First-principles data

Calculations on substitutional tungsten (W_Ga) with additional hydrogen near the a-Al2O3/a-InGaZnO4 heterointerface (6.7 Å into the amorphous InGaZnO4 from interface 1) with HISS (remark: one site in one model; shallow levels aren't counted; includes a wider rearrangement of the stack) yield a thermodynamically stable charge state for all Fermi levels in the gap of amorphous InGaZnO4 of 4 e.